RuO2 (P42/mnm), neutral O monovacancy, 24-atom cell, O-rich by rev-vdW-DF2 (remark: doubtful: it includes the strain energy of another functional's geometry) => defect formation enthalpy ΔHf 3.93 eV